Simulation summary

BaRuZnP, film with its surfaces parallel to the (100) planes, about 8 Å thick (on the ordered crystal's own axes) by LDA → calculated band gap 0.00 eV
Th₂Tl₂Au₂SeS₅ (#38) by PBE0 → calculated band gap 2.78 eV
HoRu₂Ge₂ (#139) by HSE06 → calculated band gap 0.00 eV
(1 1 0) Ti₄Co₅Ag surface (#123), 6.3 Å film by r²SCAN+rVV10 → calculated band gap 0.00 eV
(112̄0) Ba₂PtPdGa₆ surface (#166), 9.8 Å film by HSE06 → calculated band gap 0.00 eV
CsKPdH2 (I4mm) by HSE06 → calculated band gap 1.71 eV
(1 0 1) Ti₄Fe surface (#87), 11.0 Å film by MS-PBEl → calculated band gap 0.00 eV
(112̄0) BaPd₂Au surface (#166), 11.6 Å film by HSE06 → calculated band gap 0.00 eV